Simulation summary

| formula | system | functional | remark | result |
|---|---|---|---|---|
| amorphous Si36F8O68 representing fluorosilicate glass (SiOF) with 7 at.% F | reaction Si-O + H2S → Si-SH + H-O of one molecule with one Si-O bond, at one 1.59 Å bond picked as typical, with the attacked Si bonded to 1 F and 3 O, and the leaving O to 2 Si at an angle of 153° to the bond, at the transition state | r²SCAN+rVV10 | the glass is a bond-switching model; the attacked bond doesn't fully break | Bader charge of the attacked Si 3.17 e; Bader charge of the leaving O -1.54 e; Bader charge of the molecule's S -0.55 e; Bader charge of the transferred H 0.62 e |
| Zn2SiO4 in the amorphous state | reaction Si-O + NH3 → Si-NH2 + H-O of one molecule with one Si-O bond, at a typical 1.64 Å Si–O bond (attacked Si with CN = 4 to O, leaving O bound to 1 Si + 2 Zn, angles 121° and 125° to the bond), initial state with the molecule next to it | r²SCAN+rVV10 | a learned potential made the glass; other bonds change too | Bader charge of the attacked Si 3.22 e; Bader charge of the leaving O -1.49 e; Bader charge of the molecule's N -1.34 e; Bader charge of the transferred H 0.46 e |
| amorphous Si42C10O64 cell representing H-free SiOC with 9 at.% C | reaction Si-O + H2S → Si-SH + H-O of one molecule with one Si-O bond, unreacted molecule next to one representative bond, d(Si–O) = 1.67 Å, ∠Si–O–Si = 131°, attacked Si bound to 3 O + 1 C, leaving O to 2 Si | r²SCAN+rVV10 | the glass is a bond-switching model | Bader charge of the attacked Si 3.09 e; Bader charge of the leaving O -1.62 e; Bader charge of the molecule's S 0.04 e; Bader charge of the transferred H 0.02 e |
| amorphous TiSi2O6 | reaction Si-O + NH3 → Si-NH2 + H-O of one molecule with one Si-O bond, at one 1.64 Å bond picked for a low transition state, with the attacked Si bonded to 4 O, and the leaving O to 1 Si and 1 Ti at an angle of 140° to the bond, with the molecule beside it, before it reacts | r²SCAN+rVV10 | a learned potential made the glass; other bonds change too | Bader charge of the attacked Si 3.25 e; Bader charge of the leaving O -1.40 e; Bader charge of the molecule's N -1.25 e; Bader charge of the transferred H 0.44 e |
| Si30C10O55H30 supercell representing OSG (SiCOH) with 1 terminal methyl per 3 Si | reaction Si-CH3 + H2S → Si-SH + CH4 of one molecule with one Si-CH3 bond, unreacted host alone, ahead of attack on Si (linked to 3 O, 1 C) with C leaving (linked to 3 H, 1 Si, at 110°/111°/112° to the bond), for one representative linkage of 1.83 Å | r²SCAN+rVV10 | the glass is a bond-switching model | Bader charge of the attacked Si 3.14 e; Bader charge of the leaving C -0.79 e |
| amorphous Si40C44H60 (SiC:H, [H] = 42 at.%) | reaction Si-C + HCl → Si-Cl + H-C of one molecule with one Si-C bond, at one 1.88 Å bond picked for a low transition state, with the attacked Si bonded to 3 C and 1 Si, and the leaving C to 2 H and 2 Si at angles of 111°, 111° and 112° to the bond, with the molecule beside it, before it reacts | r²SCAN+rVV10 | the glass is a bond-switching model | Bader charge of the attacked Si 2.10 e; Bader charge of the leaving C -1.39 e; Bader charge of the molecule's Cl -0.37 e; Bader charge of the transferred H 0.32 e |
| Si4O5N2 in the amorphous state | reaction Si-O + HCl → Si-Cl + H-O of one molecule with one Si-O bond, at one 1.64 Å bond picked for a low transition state and for a low product, with the attacked Si bonded to 3 O and 1 N, and the leaving O to 2 Si at an angle of 94° to the bond, with the molecule beside it, before it reacts | r²SCAN+rVV10 | a learned potential made the glass | Bader charge of the attacked Si 3.21 e; Bader charge of the leaving O -1.61 e; Bader charge of the molecule's Cl -0.38 e; Bader charge of the transferred H 0.36 e |
| amorphous SiO2 of low density | reaction Si-O + HCl → Si-Cl + H-O of one molecule with one Si-O bond, at one 1.62 Å bond picked as typical, with the attacked Si bonded to 4 O, and the leaving O to 2 Si at an angle of 129° to the bond, in the product | r²SCAN+rVV10 | the glass is a bond-switching model | Bader charge of the attacked Si 3.19 e; Bader charge of the leaving O -1.46 e; Bader charge of the molecule's Cl -0.75 e; Bader charge of the transferred H 0.66 e |
| amorphous Si52N56H16 (a model of Si-rich SiN:H at 13 at.% H concentration) | reaction Si-H + HCl → Si-Cl + H2 of one molecule with one Si-H bond, at one 1.48 Å bond picked as typical, with the attacked Si bonded to 1 H and 3 N, and the leaving H to 1 Si, with the molecule beside it, before it reacts | r²SCAN+rVV10 | the glass is a bond-switching model | Bader charge of the attacked Si 3.01 e; Bader charge of the leaving H -0.67 e; Bader charge of the molecule's Cl -0.43 e; Bader charge of the transferred H 0.36 e |
| amorphous SiO2 with one OH group to six Si (modelled as Si36O75H6) | reaction Si-O + CH3OH → Si-OCH3 + H-O of one molecule with one Si-O bond, at one 1.63 Å bond picked for a low transition state, with the attacked Si bonded to 4 O, and the leaving O to 2 Si at an angle of 136° to the bond, before the molecule comes | r²SCAN+rVV10 | the glass is a bond-switching model | Bader charge of the attacked Si 3.26 e; Bader charge of the leaving O -1.62 e |
| amorphous La2Si2O7 | reaction Si-O + H2 → Si-H + H-O of one molecule with one Si-O bond, at one 1.59 Å bond picked for a low transition state, with the attacked Si bonded to 4 O, and the leaving O to 1 Si and 2 La at angles of 94° and 114° to the bond, in the product | r²SCAN+rVV10 | a learned potential made the glass; other bonds change too; the attacked bond doesn't fully break | Bader charge of the attacked Si 3.18 e; Bader charge of the leaving O -1.47 e; Bader charge of the molecule's attacking H -0.71 e; Bader charge of the transferred H 0.65 e |
| Y2Si2O7 in the amorphous state | reaction Si-O + HF → Si-F + H-O of one molecule with one Si-O bond, one low-TS site: 1.64 Å Si–O bond, target Si with 4 O nearest neighbours, departing O with 1 Si and 2 Y nearest neighbours at angles of 106° and 147° to the bond, after reaction (product) | r²SCAN+rVV10 | a learned potential made the glass; other bonds change too; the molecule splits at another bond first | Bader charge of the attacked Si 3.26 e; Bader charge of the leaving O -1.36 e; Bader charge of the molecule's F -0.88 e; Bader charge of the transferred H 0.65 e |
| amorphous H12Si108 (a-Si:H, 10 at.% H) | reaction Si-Si + CH3OH → Si-OCH3 + H-Si of one molecule with one Si-Si bond, at one 2.43 Å bond picked for a low product, with the attacked Si bonded to 4 Si, and the leaving Si to 4 Si at angles of 62°, 91° and 119° to the bond, before the molecule comes | r²SCAN+rVV10 | a learned potential made the glass | Bader charge of the attacked Si -0.12 e; Bader charge of the leaving Si -0.11 e |
| BSG oxide with a 4:15 B-to-Si atomic ratio (simulation cell Si30B8O72) | reaction Si-O + NH3 → Si-NH2 + H-O of one molecule with one Si-O bond, at one 1.63 Å bond picked for a low transition state and for a low product, with the attacked Si bonded to 4 O, and the leaving O to 1 B and 1 Si at an angle of 137° to the bond, before the molecule comes | r²SCAN+rVV10 | the glass is a bond-switching model | Bader charge of the attacked Si 3.27 e; Bader charge of the leaving O -1.62 e |
| a-SiO_x with x = 1.5 (simulation cell: Si44O66) | reaction Si-O + H2 → Si-H + H-O of one molecule with one Si-O bond, at one 1.62 Å bond picked as typical, with the attacked Si bonded to 3 O and 1 Si, and the leaving O to 2 Si at an angle of 148° to the bond, before the molecule comes | r²SCAN+rVV10 | the glass is a bond-switching model | Bader charge of the attacked Si 2.52 e; Bader charge of the leaving O -1.63 e |
| Si46N32C26H28 model of a-SiCN:H at 21 at% H | reaction Si-H + HBr → Si-Br + H2 of one molecule with one Si-H bond, at one 1.49 Å bond picked for a low transition state, with the attacked Si bonded to H at 1.49, N at 1.81, C at 1.94 and C at 2.13 Å, and the leaving H to 1 Si, in the product | r²SCAN+rVV10 | the glass is a bond-switching model | Bader charge of the attacked Si 2.59 e; Bader charge of the molecule's Br -0.68 e |
| amorphous SiOCN with 11 at.% H (Si40O40N18C10H14 model) | reaction Si-N + H2S → Si-SH + H-N of one molecule with one Si-N bond, with the molecule beside the bond before reaction, for one typical 1.74 Å Si–N bond, attacked Si bonded to 2 O and 2 N, leaving N to 3 Si at 107° and 124° to the bond | r²SCAN+rVV10 | the glass is a bond-switching model | Bader charge of the attacked Si 3.18 e; Bader charge of the leaving N -2.32 e; Bader charge of the molecule's S 0.02 e; Bader charge of the transferred H 0.03 e |
| MgSiO3 in the amorphous state | reaction Si-O + HCl → Si-Cl + H-O of one molecule with one Si-O bond, at one 1.63 Å bond picked for a low transition state, with the attacked Si bonded to 4 O, and the leaving O to 1 Si and 2 Mg at angles of 113° and 127° to the bond, before the molecule comes | r²SCAN+rVV10 | a learned potential made the glass | Bader charge of the attacked Si 3.22 e; Bader charge of the leaving O -1.63 e |
| organosilicate glass (SiCOH) with one methyl group to each Si (modelled as Si22C22O33H66) | reaction Si-CH3 + CH3OH → Si-OCH3 + CH4 of one molecule with one Si-CH3 bond, at one 1.84 Å bond picked for a low transition state, with the attacked Si bonded to 3 O and 1 C, and the leaving C to 3 H and 1 Si at angles of 111°, 111° and 112° to the bond, before the molecule comes | r²SCAN+rVV10 | the glass is a bond-switching model | Bader charge of the attacked Si 3.14 e; Bader charge of the leaving C -0.73 e |
| carbon-bridged OSG (SiCOH) with bridging CH2:O = 1:3 (model Si32C16O48H32) | reaction Si-O + H2S → Si-SH + H-O of one molecule with one Si-O bond, pre-reaction complex at a representative 1.62 Å Si–O bond, attacked Si coordinated by 4 O, leaving O by 2 Si at 136° to that bond | r²SCAN+rVV10 | the glass is a bond-switching model | Bader charge of the attacked Si 3.26 e; Bader charge of the leaving O -1.64 e; Bader charge of the molecule's S 0.03 e; Bader charge of the transferred H 0.02 e |
| organosilicate glass (SiCOH) in porous form (methyl:Si = 2:3, cell formula Si27C18O45H54) | reaction Si-CH3 + H2S → Si-SH + CH4 of one molecule with one Si-CH3 bond, at one 1.84 Å bond picked for a low product, with the attacked Si bonded to 3 O and 1 C, and the leaving C to 3 H and 1 Si at angles of 109°, 111° and 113° to the bond, at the transition state | r²SCAN+rVV10 | the glass is a bond-switching model | Bader charge of the attacked Si 3.12 e; Bader charge of the leaving C -0.46 e; Bader charge of the molecule's S -0.44 e; Bader charge of the transferred H 0.07 e |
| amorphous Hf2Si2O5N2 | reaction Si-N + HCl → Si-Cl + H-N of one molecule with one Si-N bond, at one 1.72 Å bond picked as typical, with the attacked Si bonded to 2 O and 2 N, and the leaving N to 3 Si at angles of 109° and 128° to the bond, at the transition state | r²SCAN+rVV10 | a learned potential made the glass; other bonds change too; the attacked bond doesn't fully break | Bader charge of the attacked Si 3.15 e; Bader charge of the leaving N -2.19 e; Bader charge of the molecule's Cl -0.52 e; Bader charge of the transferred H 0.38 e |